Simulation summary

Within LAK on r²SCAN geometries, an H atom (of a hydroxyl; nearest O at 1.007 and 1.66 Å; its O has In at 2.22 Å (which has 6 O), In at 2.28 Å (5 O), In at 2.30 Å (5 O)) at interstitial H (charge +1; as a hydroxyl; nearest metals In at 2.7 Å, Ga at 2.7 Å, In at 2.7 Å, In at 2.8 Å and In at 2.9 Å) in amorphous In-Ga-Zn-O (In:Ga:Zn = 4:1:1) (remark: such values missed their lab check, which had only other elements; a learned potential made the glass) is found to have a ²H quadrupole coupling constant C_Q of 0.175 MHz and a quadrupole asymmetry parameter η of 0.04.

Within harmonic free energies on r²SCAN+rVV10//rev-vdW-DF2, the iridium (111) surface with adsorbed NH3 (A = 1.03 nm²) (remark: rough, and ignores reactions) is found to have a thermodynamic equilibrium coverage (T = 200 °C, p = 10 Pa NH3) of 2.9 per nm², a thermodynamic equilibrium coverage (T = 300 °C, p = 10 Pa NH3) of 1.0 per nm² and a thermodynamic equilibrium coverage (T = 400 °C, p = 10 Pa NH3) of 0.0 per nm².

InGaZnO4 (space group R3m) doped with 3.1×10²¹ cm⁻³ Be on 25% of the Zn sites (crystalline, separate Ga and Zn layers, periodic dopants (q = 0), undoped r2SCAN cell, w/o SOC) was studied in TASK on r²SCAN geometries (remark: not checked against measurements), where its electron–dopant scattering potential (rms matrix element × cell volume) for states 1.12 Å⁻¹ apart and 2.69 eV from the band edge equals 21 eV Å³.

Within B2GP-PLYP-D3(BJ)//ωB97X-D3(BJ), e + TeOBr → O + TeBr+ + 2e (dissociative ionization, gas phase) (remark: not checked against measurements) is found to have a thermodynamic threshold (T = 0 K) of 12.09 eV.

an m-ZrO2 (011) slab in vacuum (P21/c, 8 cation layers) (each surface carrying 1 added H2O per 38 Å²) was studied in r²SCAN+rVV10 (remark: not checked against measurements; sensitive to the arrangement of H; the k-mesh can miss a band edge), where its average bulk-based EA of the two surfaces equals 2.02 eV.

the gas-phase dissociative electron attachment e⁻ + InMe2(acac) → InMe2 + acac⁻ (acac: acetylacetonato) was studied in B2GP-PLYP-D3(BJ)//ωB97X-D3(BJ) (remark: not checked against measurements), where its thermodynamic threshold (T = 0 K) equals 1.43 eV.

Within r²SCAN+rVV10, the reaction HfCl4 → HfCl3* + Cl* at a full inhibitor layer of trimethylamine (bound by NMe3 → C3H8N* + ½ H2; 3.2 per nm²), less one molecule per cell, on clean (0001) facet of Ru (supercell area of 1.57 nm²) is found to have a d(Hf–Cl) of the reacting pair at the TS of 3.01 angstrom, a d(Hf–Ru) of the reacting pair at the TS of 2.60 angstrom and a d(Cl–Ru) of the reacting pair at the TS of 2.59 angstrom.

Within DFT-r2SCAN, GaAs (F-43m) with Bi on 1.56% of the As sites (3.4×10²⁰ cm⁻³) (periodic array of neutral dopants, at the undoped r2SCAN lattice, no spin-orbit coupling) (remark: not checked against measurements) is found to have an electron–dopant scattering potential (rms matrix element × cell volume) for states 0.96 Å⁻¹ apart and 0.43 eV from the band edge of 43 eV Å³.